Calculations on a Ga atom (bonded to 4 O; 3.08 Å from the defect) at an O vacancy holding one H (charge -1; as H on metal; the missing O was bonded to 1 In, 1 Ga and 1 Zn; nearest metals In at 1.8 Å, Zn at 2.1 Å, Ga at 2.3 Å, In at 3.2 Å and In at 3.3 Å) in amorphous phase of In-Ga-Zn-O with 2:3:1 cation stoichiometry with DFT (r2SCAN) (remark: not checked against measurements; a learned potential made the glass; it may ionize in a larger cell; metals trap two of the electrons, and in HSE06 such forms are almost never as stable as charge +1; includes a lasting rearrangement of the glass; without the cell's charged background, about 0.2 eV higher per unit of positive charge; with the core hole its sign may differ) yield an initial-state Ga 1s core-level shift (CLS) from the mean Ga binding energy in the defect-free film of -0.19 eV and a Ga 1s BE shift (initial state only, same atom, defective minus pristine) of -0.11 eV. With DFT (r2SCAN), we obtain for a Ga atom (bonded to 4 O; 3.29 Å from the defect) at interstitial H (charge -1; as H on metal; nearest metals Zn at 1.6 Å, Zn at 2.2 Å, Zn at 2.4 Å, Zn at 2.8 Å and Ga at 2.8 Å) in Ga-Zn-O in the amorphous phase (Ga:Zn at. ratio 1:1) (remark: not checked against measurements; a learned potential made the glass; usually not the lowest form at this charge; includes a lasting rearrangement of the glass; without the cell's charged background, about 0.2 eV higher per unit of positive charge; with the core hole its sign may differ) an initial-state Ga 1s core-level shift (CLS) from the mean Ga binding energy in the defect-free film of -0.21 eV and a Ga 1s BE shift (initial state only, same atom, defective minus pristine) of 0.05 eV. With DFT (r2SCAN), we obtain for a Ga atom (bonded to 4 O; to 5 O without the defect; 3.42 Å from the defect) at an O vacancy (charge +2; the missing O was bonded to 2 Ga and 1 Zn; nearest metals Ga at 2.3 Å, Ga at 2.5 Å, Ga at 2.6 Å, Zn at 3.1 Å and Ga at 3.4 Å) in Ga-Zn-O in the amorphous phase (Ga:Zn at. ratio 2:1) (remark: not checked against measurements; a learned potential made the glass; without the cell's charged background, about 0.2 eV higher per unit of positive charge; with the core hole its sign may differ) an initial-state Ga 1s core-level shift (CLS) from the mean Ga binding energy in the defect-free film of 0.10 eV and a Ga 1s BE shift (initial state only, same atom, defective minus pristine) of -0.05 eV. With DFT (r2SCAN), we obtain for a Ga atom (bonded to 4 O; to 5 O without the defect; 2.29 Å from the defect) at an O vacancy (charge +2; the missing O was bonded to 4 Ga; nearest metals Ga at 2.1 Å, Ga at 2.2 Å, Ga at 2.3 Å, Ga at 2.5 Å and Ga at 3.4 Å) in glassy Ga2O3 (remark: not checked against measurements; a learned potential made the glass; without the cell's charged background, about 0.2 eV higher per unit of positive charge; with the core hole its sign may differ) an initial-state Ga 1s core-level shift (CLS) from the mean Ga binding energy in the defect-free film of 0.63 eV and a Ga 1s BE shift (initial state only, same atom, defective minus pristine) of 0.60 eV. With DFT (r2SCAN), we obtain for a Ga atom (neighbours O at 1.85, 1.86, 1.94 and 2.05 Å; H at 1.80 Å; nearest metal Ga at 2.91 Å; 1.6 Å from the defect) at an O vacancy holding one H (charge +1; as H on metal; the missing O was bonded to 1 In and 2 Ga; nearest metals Ga at 1.6 Å, In at 2.1 Å, Ga at 2.1 Å, In at 3.5 Å and Ga at 3.7 Å) in In-Ga-O in the amorphous phase (In:Ga at. ratio 1:1) (remark: not checked against measurements; a learned potential made the glass; without the cell's charged background, about 0.2 eV higher per unit of positive charge; with the core hole its sign may differ) an initial-state Ga 1s core-level shift (CLS) from the mean Ga binding energy in the defect-free film of 0.58 eV and a Ga 1s BE shift (initial state only, same atom, defective minus pristine) of 0.66 eV. With DFT (r2SCAN), we obtain for a Ga atom (bonded to 5 O; to 4 O without the defect; 2.79 Å from the defect) at an O vacancy (charge +2; the missing O was bonded to 3 Ga; nearest metals Ga at 1.5 Å, Ga at 2.0 Å, Ga at 2.8 Å, Ga at 3.0 Å and Ga at 3.4 Å) in Ga-Zn-O in the amorphous phase (Ga:Zn at. ratio 5:1) (remark: not checked against measurements; a learned potential made the glass; without the cell's charged background, about 0.2 eV higher per unit of positive charge; with the core hole its sign may differ) an initial-state Ga 1s core-level shift (CLS) from the mean Ga binding energy in the defect-free film of -0.27 eV and a Ga 1s BE shift (initial state only, same atom, defective minus pristine) of -0.29 eV. Calculations on a Ga atom (bonded to 4 O; 3.25 Å from the defect) at interstitial H (charge +1; as a hydroxyl; nearest metals Zn at 2.3 Å, Zn at 2.5 Å, Ga at 2.7 Å, Ga at 3.0 Å and In at 3.0 Å) in amorphous InGaZnO4 (cooled at 270 K/ps) with DFT (r2SCAN) (remark: not checked against measurements; a learned potential made the glass; without the cell's charged background, about 0.2 eV higher per unit of positive charge; with the core hole its sign may differ) yield an initial-state Ga 1s core-level shift (CLS) from the mean Ga binding energy in the defect-free film of -0.13 eV and a Ga 1s BE shift (initial state only, same atom, defective minus pristine) of 0.10 eV. Calculations on a Ga atom (bonded to 4 O; 3.53 Å from the defect) at an O vacancy with one H 4.2 Å away (charge -1; as H on metal; the missing O was bonded to 1 In and 3 Zn; the metals nearest to the vacant site are Ga at 1.5 Å, In at 1.8 Å, Zn at 2.5 Å, Zn at 2.6 Å and Zn at 3.3 Å) in amorphous In-Ga-Zn oxide (In:Ga:Zn = 1:1:4) with DFT (r2SCAN) (remark: not checked against measurements; a learned potential made the glass; metals trap two of the electrons, and in HSE06 such forms are almost never as stable as charge +1; without the cell's charged background, about 0.2 eV higher per unit of positive charge; with the core hole its sign may differ) yield an initial-state Ga 1s core-level shift (CLS) from the mean Ga binding energy in the defect-free film of 0.05 eV and a Ga 1s BE shift (initial state only, same atom, defective minus pristine) of -0.03 eV. With DFT (r2SCAN), we obtain for a Ga atom (bonded to 4 O; 2.86 Å from the defect) at interstitial H (charge +1; as a hydroxyl; nearest metals Ga at 2.3 Å, Ga at 2.4 Å, In at 2.8 Å, Ga at 2.9 Å and In at 3.0 Å) in amorphous phase of In-Ga-Zn-O with 1:2:1 cation stoichiometry (remark: not checked against measurements; a learned potential made the glass; includes a lasting rearrangement of the glass; without the cell's charged background, about 0.2 eV higher per unit of positive charge; with the core hole its sign may differ) an initial-state Ga 1s core-level shift (CLS) from the mean Ga binding energy in the defect-free film of 0.45 eV and a Ga 1s BE shift (initial state only, same atom, defective minus pristine) of 0.23 eV. Calculations on a Ga atom (bonded to 4 O; 3.20 Å from the defect) at interstitial H (charge -1; as a hydroxyl; nearest metals Ga at 2.6 Å, Ga at 2.6 Å, Ga at 2.7 Å, Ga at 2.8 Å and Ga at 3.0 Å) in amorphous In-Ga oxide (In:Ga = 1:5) with DFT (r2SCAN) (remark: not checked against measurements; a learned potential made the glass; metals trap two of the electrons, and in HSE06 such forms are almost never as stable as charge +1; includes a lasting rearrangement of the glass; without the cell's charged background, about 0.2 eV higher per unit of positive charge; with the core hole its sign may differ) yield an initial-state Ga 1s core-level shift (CLS) from the mean Ga binding energy in the defect-free film of -0.09 eV and a Ga 1s BE shift (initial state only, same atom, defective minus pristine) of 0.15 eV. Calculations on a Ga atom (bonded to 4 O; 3.02 Å from the defect) at interstitial H (charge +1; as a hydroxyl; nearest metals Ga at 2.3 Å, Ga at 2.4 Å, Ga at 2.7 Å, Ga at 3.0 Å and Ga at 3.0 Å) in amorphous phase of In-Ga-Zn-O with 1:4:1 cation stoichiometry with DFT (r2SCAN) (remark: not checked against measurements; a learned potential made the glass; without the cell's charged background, about 0.2 eV higher per unit of positive charge; with the core hole its sign may differ) yield an initial-state Ga 1s core-level shift (CLS) from the mean Ga binding energy in the defect-free film of 0.20 eV and a Ga 1s BE shift (initial state only, same atom, defective minus pristine) of 0.12 eV. With DFT (r2SCAN), we obtain for a Ga atom (bonded to 4 O; 3.89 Å from the defect) at interstitial H (charge -1; as H on metal; nearest metals Zn at 1.6 Å, Zn at 1.7 Å, Zn at 2.8 Å, Zn at 2.8 Å and Ga at 2.9 Å) in amorphous phase of In-Ga-Zn-O with 1:3:6 cation stoichiometry (remark: not checked against measurements; a learned potential made the glass; usually not the lowest form at this charge; includes a lasting rearrangement of the glass; without the cell's charged background, about 0.2 eV higher per unit of positive charge; with the core hole its sign may differ) an initial-state Ga 1s core-level shift (CLS) from the mean Ga binding energy in the defect-free film of -0.05 eV and a Ga 1s BE shift (initial state only, same atom, defective minus pristine) of -0.01 eV.